Within Stillinger-Weber (force field), Hg₄SeTe₂S in Aem2, orthorhombic ((001) biaxial strain, ε = -2.25%) is found to have a strain energy of 5.433 meV atom⁻¹ and a direction-averaged in-plane stress σip (positive for tension) of -1.298 GPa.

A sheet of ZrSnS₂Se₂ (-1.5% in-plane biaxial strain) was studied in PET-MAD-S 1.6 (machine-learned potential), where its strain energy equals 4.719 meV atom⁻¹ and its avg. in-plane σ2D (tension > 0) equals -1.265 N/m.

In₃Al₂As₅ in R3m, rhombohedral ((0001) biaxial strain, ε = -1%) was studied in GFN1-xTB (tight binding), where its strain energy equals 1.135 meV atom⁻¹ and its direction-averaged in-plane stress σip (positive for tension) equals -0.783 GPa.

TiTa₂NbC₄ in Cm, monoclinic ((010) biaxial strain, ε = +1.5%) was studied in SevenNet-l3i5 (machine-learned potential), where its strain energy equals 8.545 meV atom⁻¹ and its direction-averaged in-plane stress σip (positive for tension) equals 8.103 GPa.

Zn5S2Te3 in R3m (-0.75% uniaxial strain along [1-100]) was studied in Stillinger-Weber (force field), where its strain energy equals 0.498 meV atom⁻¹ and its uniaxial stress (+ tensile, − compressive) equals -0.860 GPa.

Within PET-OMAD-S (machine-learned potential), Ruddlesden-Popper Sr₂ZrO₄ in I4/mmm, tetragonal (-0.8% [001] uniaxial strain) is found to have a strain energy of 0.620 meV atom⁻¹ and a uniaxial stress (+ tensile, − compressive) of -1.632 GPa.

LuNbP₂I₂ in Pm, monoclinic ((100) biaxial strain, ε = +3%) was studied in MACE-MPA-0+D3(BJ) (machine-learned potential), where its strain energy equals 12.76 meV atom⁻¹ and its direction-averaged in-plane stress σip (positive for tension) equals 2.405 GPa.

Within PET-OMat-S+D3(BJ) (machine-learned potential), alpha-quartz silica in P3₁21, trigonal ((0001) biaxial strain, ε = -1%) is found to have a strain energy of 0.722 meV atom⁻¹ and a direction-averaged in-plane stress σip (positive for tension) of -0.936 GPa.

Within DFT-PBEsol, TaVN₂ in P3m1, trigonal (-3% [0001] uniaxial strain) (remark: doubtful) is found to have a strain energy of 21.36 meV atom⁻¹.

Within CHGNet 0.3.0 (machine-learned potential), PtCu in P3m1 (+0.75% biaxial strain in the (0001) plane) is found to have a strain energy of 1.173 meV atom⁻¹ and a direction-averaged in-plane stress σip (positive for tension) of 1.751 GPa.

SnSiO₄ in P2, monoclinic (+2% [010] uniaxial strain) was studied in PET-OMat-S (machine-learned potential), where its strain energy equals 0.596 meV atom⁻¹ and its uniaxial stress (+ tensile, − compressive) equals 0.586 GPa.

Within MACE-MPA-0 (machine-learned potential), LaRh₃Ga₂ in P6/mmm, hexagonal ((0001) biaxial strain, ε = -1%) is found to have a strain energy of 2.586 meV atom⁻¹ and a direction-averaged in-plane stress σip (positive for tension) of -2.363 GPa.

monoclinic gallium oxide ((100) biaxial strain, ε = -1%) was studied in DFT-PBEsol, where its strain energy equals 1.689 meV atom⁻¹ and its direction-averaged in-plane stress σip (positive for tension) equals -2.388 GPa.

Within PBE+D3(BJ), In₂Ga₂Se₃Te in P3m1, trigonal (strained +2.25% in shear between [11-20] and [1-100]) is found to have a strain energy of 0.874 meV atom⁻¹ and a shear stress component of 0.494 GPa.

Within MACE-MPA-0 (machine-learned potential), RuPd2NiSi4 in Pm (+1.2% uniaxial strain along [100]) is found to have a strain energy of 1.204 meV atom⁻¹ and a uniaxial stress (+ tensile, − compressive) of 2.294 GPa.

Within SevenNet-l3i5 (machine-learned potential), Sn₃Ge₂SiN₈ in Pm, monoclinic (+0.75% [100] uniaxial strain) is found to have a strain energy of 0.248 meV atom⁻¹ and a uniaxial stress (+ tensile, − compressive) of 0.744 GPa.

SnGeSSe3 in P3m1 (-1% uniaxial strain along [1-100]) was studied in PBE+D3(BJ), where its strain energy equals 0.798 meV atom⁻¹ and its uniaxial stress (+ tensile, − compressive) equals -0.959 GPa.

MgZnTe₂ in P3m1, trigonal ((0001) biaxial strain, ε = -1%) was studied in PBE+D3(BJ), where its strain energy equals 1.528 meV atom⁻¹ and its direction-averaged in-plane stress σip (positive for tension) equals -0.797 GPa.

Within rigid-ion Morse (force field), Ba₂CaTi₃O₉ in P4/mmm, tetragonal ((001) biaxial strain, ε = +1%) is found to have a strain energy of 1.832 meV atom⁻¹ and a direction-averaged in-plane stress σip (positive for tension) of 2.315 GPa.

Zr3W2Si3 in P63/mcm (+5.4% shear strain between [11-20] and [1-100]) was studied in PET-OMat-S (machine-learned potential), where its strain energy equals 13.60 meV atom⁻¹ and its shear stress component equals 4.757 GPa.

2H-silicon carbide ((10-10) biaxial strain, ε = -0.75%) was studied in DFT-PBEsol, where its strain energy equals 2.070 meV atom⁻¹ and its direction-averaged in-plane stress σip (positive for tension) equals -4.248 GPa.

Ge₂Sb₂SeTe₄ in Cm, monoclinic ((010) biaxial strain, ε = -1.5%) was studied in DFT-PBEsol, where its strain energy equals 3.872 meV atom⁻¹ and its direction-averaged in-plane stress σip (positive for tension) equals -1.503 GPa.

Within DFT (LDA), indium antimonide (-0.8% [111] uniaxial strain) is found to have a strain energy of 0.413 meV atom⁻¹ and a uniaxial stress (+ tensile, − compressive) of -0.529 GPa.

MnFePtNi in Pmmm, orthorhombic ((001) biaxial strain, ε = +1.2%) was studied in PET-OMat-S (machine-learned potential), where its strain energy equals 2.791 meV atom⁻¹ and its direction-averaged in-plane stress σip (positive for tension) equals 2.644 GPa.